Simulation summary

Calculations on Zn8Si8BiSb3As12 (space group C2) with r2SCANh yield a calculated band gap including spin-orbit coupling of 1.30 eV, a ρ_calc of 5.03 g/cm3 and a ΔE vs. competing phases of 46 meV/atom.
Calculations on Ga24TiSi5O48 (space group P2/m, monoclinic) with r2SCANh yield a calculated band gap including spin-orbit coupling of 3.91 eV, a ρ_calc of 5.35 g/cm3 and a ΔE vs. competing phases of 58 meV/atom.
Calculations on AgCu3In4Te8 (space group P1, triclinic) with hybrid DFT (HSE06) yield a calculated band gap including spin-orbit coupling of 0.75 eV.
Calculations on BiCu8Ga7O16 (space group C2/m, monoclinic) with r2SCANh yield a calculated band gap including spin-orbit coupling of 2.44 eV, a ρ_calc of 6.60 g/cm3 and a ΔE vs. competing phases of 66 meV/atom.
Calculations on RbAg7B24O40 (space group P1, triclinic) with r2SCANh yield a calculated band gap including spin-orbit coupling of 3.74 eV, a ρ_calc of 4.28 g/cm3 and a ΔE vs. competing phases of 20 meV/atom.
With r2SCANh, we obtain for Bi7Ga16AsS32 (space group I4, tetragonal) a calculated band gap including spin-orbit coupling of 2.49 eV, a ρ_calc of 4.44 g/cm3 and a ΔE vs. competing phases of 10 meV/atom.
With r2SCANh, we obtain for CdZn15Al16O16N16 (space group Cm) a calculated band gap including spin-orbit coupling of 3.19 eV, a ρ_calc of 4.70 g/cm3 and a ΔE vs. competing phases of 17 meV/atom.
With r2SCANh, we obtain for BiZn16Al15O16N16 (space group Cm, monoclinic) a calculated band gap including spin-orbit coupling of 2.88 eV, a ρ_calc of 4.96 g/cm3 and a ΔE vs. competing phases of 51 meV/atom.
Calculations on Mg7Hg4Zn4GeS16 (space group I-4) with r2SCANh yield a calculated band gap including spin-orbit coupling of 1.21 eV, a ρ_calc of 4.14 g/cm3 and a ΔE vs. competing phases of 76 meV/atom.
Calculations on Zn31SnO16Se16 (space group C2, monoclinic) with r2SCANh yield a calculated band gap including spin-orbit coupling of 1.13 eV, a ρ_calc of 5.73 g/cm3 and a ΔE vs. competing phases of 127 meV/atom.
Calculations on ordered In0.875Al0.125As (space group F-43m, cubic) with hybrid DFT (HSE06) yield a calculated band gap including spin-orbit coupling of 0.58 eV.
With r2SCANh, we obtain for Ag8Ga7SbSe8S8 (space group P1) a calculated band gap including spin-orbit coupling of 1.74 eV, a ρ_calc of 5.21 g/cm3 and a ΔE vs. competing phases of 38 meV/atom.